Calculated properties

At the rev-vdW-DF2 level, the band of the rock of SiH3 bonded to O (2 modes per cell) at the reacting site before the step O-H* + O-SiH3* → (O)2SiH2* + H2 (earlier: SiH3(NiPr2) binds at O-H and loses NiPr2 as HNiPr2) on amorphous SiO2 slab bearing 4.1 OH per square nanometer of surface (1.5 nm² cell) (remark: such values missed their lab check in r2SCAN+rVV10; one small patch, and a learned potential made the glass; less sure, as it couples to atoms that were held) shows an intensity-weighted centroid of the harmonic frequencies of 714 cm-1.

According to PBEsol at r2SCAN's lattice, the N interstitial in InGaZnO4 (space group P2/m) (Ga and Zn ordered in rows, charge +3, C1 symmetry, local vibrational mode: the 2nd highest of 3 found about its light atoms, mainly a stretch of O-N) (remark: its lab check passed, but had no case like this; further local modes may be missing) has a harm. freq. of 1197 cm-1.

At the PBEsol at r2SCAN's lattice level, N on O's site next to interstitial H in monoclinic HfO2 (space group P21/c) (charge 0, at a 3-fold site of O, C1 symmetry, local vibrational mode: the 2nd highest of 2, a bend or wag of H across its bond to N) shows a harm. freq. of 858 cm-1.

At the ωB97X-D3(BJ) level, gaseous InFBr2 (name: dibromofluoroindium) shows a harmonic normal-mode frequency no. 1 of 6 counted from the lowest of 62 cm-1, a harmonic normal-mode frequency no. 2 of 6 counted from the lowest of 105 cm-1, a harmonic normal-mode frequency no. 3 of 6 counted from the lowest of 116 cm-1, a harmonic normal-mode frequency no. 4 of 6 counted from the lowest of 251 cm-1, a harmonic normal-mode frequency no. 5 of 6 counted from the lowest of 315 cm-1 and a harmonic normal-mode frequency no. 6 of 6 counted from the lowest of 615 cm-1.

According to rev-vdW-DF2, the band of the Si-Si stretch of SiH3 bonded to Si (mixed with the motion of the slab's own bonds; 2 modes per cell) at the reacting site after the step Si2H6(g) → SiH3* + SiH3* (at the two atoms of one dimer (bare Si and bare Si)) on Si0.25Ge0.75(001) slab with 2×1 reconstruction and H passivation of the remaining surface sites (2.5 nm² cell) (remark: the product may have lower forms) has an intensity-weighted centroid of the harmonic frequencies of 449 cm-1.

At the r2SCAN+rVV10 level, the band of the bend of GeH bonded to three Ge (6 modes per cell) at the reacting site after the step Ge-H* + Hf(NMe2)4 → Ge-Hf(NMe2)3* + HNMe2 on Ge(100)-(2×1), with one H on each dimer atom (1.3 nm² cell) (remark: the product may have lower forms) shows an intensity-weighted centroid of the harmonic frequencies of 557 cm-1 and a harmonic frequency of the deuterated isotopologue (D replacing H) of 398 cm-1.

At the ωB97X-D3(BJ) level, gaseous ZrS2 (name: zirconium disulfide) shows a harmonic normal-mode frequency no. 1 of 3 counted from the lowest of 153 cm-1, a harmonic normal-mode frequency no. 2 of 3 counted from the lowest of 557 cm-1 and a harmonic normal-mode frequency no. 3 of 3 counted from the lowest of 561 cm-1.

According to rev-vdW-DF2, the band of the N-H stretch of weakly hydrogen-bonded NH bonded to two Si (2 modes per cell) at the reacting site before the step N-H* + Si(nPr)Cl3 → N-Si(nPr)Cl2* + HCl on β-Si3N4(0001) surface terminated with 6.0 NH2 and 6.0 NH per nm² (1.5 nm² cell) (remark: such values missed their lab check in r2SCAN+rVV10) has an intensity-weighted centroid of the harmonic frequencies of 3260 cm-1.

According to DFT (PBEsol), the band of the N-H stretch of weakly hydrogen-bonded NH bonded to three Al (2 modes per cell) at the reacting site before the step N-H* + SiMe3(NMe2) → N-SiMe3* + HNMe2 on AlN(10-10) passivated with one NH2 group on every outermost Al and one H atom on every outermost N (0.9 nm² cell) has an intensity-weighted centroid of the harmonic frequencies of 3143 cm-1.

According to DFT (r2SCAN), interstitial C in beta-Ga2O3 (space group C2/m) (charge +4, Cs symmetry, local vibrational mode: the highest of 4 found about its light atoms, mainly a stretch of O-C) (remark: its lab check passed, but had no case like this; further local modes may be missing) has a harm. freq. of 1432 cm-1, a harmonic vibrational wavenumber after ¹²C → ¹³C isotopic substitution of the defect's C of 1391 cm-1 and a harmonic vibrational frequency with ¹⁸O substituted for ¹⁶O at an O site 1.29 Å from the defect C atom of 1419 cm-1.

At the DFT (PBEsol) level, the band of the symmetric C-H stretch of CH2 bonded to C and N (the lower in wavenumber of 2 such; one mode per cell) at the reacting site after the step Hf(NEtMe)4 → Hf(NEtMe)3* + NEtMe* on bare Si(100), with buckled dimers (p(2×2)) (1.2 nm² cell) (remark: the product may have lower forms) shows a harm. freq. of 2811 cm-1.

According to r2SCAN+rVV10, a gain peak (mostly the antisymmetric deformation of CH3 bonded to Si) in the infrared difference spectrum (after less before, reacting groups only, field normal to the surface, 20 cm-1 line width) of the step O-H* + SiMe3(NMe2) → O-SiMe3* + HNMe2 on hydroxylated α-Al2O3(0001), with 15.3 bridging OH per nm² (1.4 nm² cell) (remark: such values missed their lab check in r2SCAN+rVV10; the product may have lower forms) has a harm. freq. of 1484 cm-1.

At the DFT (r2SCAN) level, substitutional Mg on the Si site next to a C-on-Si antisite in 4H-SiC (4H polytype, charge 0, C1 but nearly Cs symmetry, local vibrational mode: the highest of 4, mainly a stretch of C-C) (remark: the ground state's spin is unsure) shows a harm. freq. of 1228 cm-1, a harmonic vibrational wavenumber after ¹²C → ¹³C isotopic substitution of the defect's C of 1203 cm-1 and a harmonic frequency with one ¹²C atom 1.42 Å from the defect's C replaced by ¹³C of 1208 cm-1.

According to PBEsol at r2SCAN's lattice, the N interstitial in cubic In2O3 (charge 0, C1 symmetry, local vibrational mode: the 2nd highest of 3, an asymmetric In-N-In stretch) (remark: its lab check passed, but had no case like this; may lie within the host's longitudinal optical band) has a harm. freq. of 625 cm-1.

At the ωB97X-D3(BJ) level, gaseous LaOBr (name: bromooxolanthanum) shows a harmonic normal-mode frequency no. 1 of 3 counted from the lowest of 115 cm-1, a harmonic normal-mode frequency no. 2 of 3 counted from the lowest of 232 cm-1 and a harmonic normal-mode frequency no. 3 of 3 counted from the lowest of 820 cm-1.

According to ωB97X-D3(BJ), gaseous SnHF (name: fluorohydridotin) has a harmonic normal-mode frequency no. 1 of 3 counted from the lowest of 588 cm-1, a harmonic normal-mode frequency no. 2 of 3 counted from the lowest of 632 cm-1 and a harmonic normal-mode frequency no. 3 of 3 counted from the lowest of 1753 cm-1.